DFT results

- gas-phase reaction InHF2 → InF2 + H: ωB97M-V//PBE0-D3(BJ) (remark: not checked against measurements) bond strength as the dissociation enthalpy at T = 298 K 291.6 kJ mol⁻¹, Δ_rG (298 K, 1 bar) 258 kJ mol⁻¹, Δ_rG (500 K, 1 bar) 235 kJ mol⁻¹, Δ_rG (700 K, 1 bar) 211 kJ mol⁻¹